r²SCAN run on TiNi2Zn (Fm-3m) finished: stiffness coefficient c11 = 216 GPa, stiffness coefficient c12 = 161 GPa, stiffness coefficient c44 = 104 GPa
r²SCAN run on RuO(SO4) (C2/c) finished: stiffness coefficient c44 = 52.8 GPa, stiffness coefficient c55 = 146 GPa, stiffness coefficient c66 = 38.3 GPa, stiffness coefficient c15 = 59.7 GPa, stiffness coefficient c25 = -16.4 GPa, stiffness coefficient c35 = -70.6 GPa
r²SCAN run on BaIn2Al2 (I4/mmm) finished: stiffness coefficient c11 = 79.4 GPa, stiffness coefficient c12 = 31.4 GPa, stiffness coefficient c13 = 27.7 GPa, stiffness coefficient c33 = 101 GPa, stiffness coefficient c44 = 37.3 GPa, stiffness coefficient c66 = 30.7 GPa
r²SCAN run on LuPt2Si2 (P4/nmm) (remark: elastically unstable) finished: stiffness coefficient c11 = 221 GPa, stiffness coefficient c12 = 113 GPa, stiffness coefficient c13 = 167 GPa, stiffness coefficient c33 = 231 GPa, stiffness coefficient c44 = 58.8 GPa, stiffness coefficient c66 = -7.7 GPa
r2SCAN+rVV10 run on C3H3KO3 (P21/c) finished: stiffness coefficient c46 = 1.8 GPa
r²SCAN run on MgRhSn4 (I4/mcm) finished: stiffness coefficient c11 = 134 GPa, stiffness coefficient c12 = 34.4 GPa, stiffness coefficient c13 = 46.8 GPa, stiffness coefficient c33 = 105 GPa, stiffness coefficient c44 = 10.8 GPa, stiffness coefficient c66 = 42.6 GPa
r²SCAN run on Hf3Pt12Ga (P4/mmm) finished: stiffness coefficient c11 = 341 GPa, stiffness coefficient c12 = 199 GPa, stiffness coefficient c13 = 197 GPa, stiffness coefficient c33 = 337 GPa, stiffness coefficient c44 = 122 GPa, stiffness coefficient c66 = 128 GPa
r2SCAN+rVV10 run on YSnTe3 (C2/m) finished: stiffness coefficient c46 = -4.3 GPa